First-principles data

According to r2SCAN, an In atom (neighbours O at 2.08, 2.08, 2.18, 2.18 and 2.25 Å; nearest metal Zn at 2.96 Å; 3.48 Å from the defect) at an O vacancy (charge +2; the missing O was bonded to 2 In and 1 Ga; nearest metals In at 2.5 Å, In at 2.6 Å, Ga at 2.6 Å, Ga at 3.2 Å and Zn at 3.2 Å) in amorphous InGaZnO4 (cooled at 3 K/ps) (remark: not checked against measurements; a learned potential made the glass; without the cell's charged background, about 0.2 eV higher per unit of positive charge; with the core hole its sign may differ) has a ΔEB(In 1s, initial state) with respect to the pristine-film In average of 0.08 eV and an initial-state contribution to the In 1s binding energy shift, referenced to the same atom with no defect present of -0.42 eV.